With LAK on r2SCAN geometries, we obtain for a Ga atom (bonded to 4 O; 3.47 Å from the defect) at an O vacancy holding one H (charge +1; as H on metal; the missing O was bonded to 2 Ga and 1 Zn; nearest metals Ga at 1.9 Å, Zn at 2.7 Å, Ga at 3.1 Å, Zn at 3.2 Å and Ga at 3.3 Å) in low-density amorphous InGaZnO₄ (5.24 g/cm³) (remark: such values missed their lab check; a learned potential made the glass; the sign means little, as η is near 1) a quadrupole coupling C_Q of ⁷¹Ga of -20.6 MHz.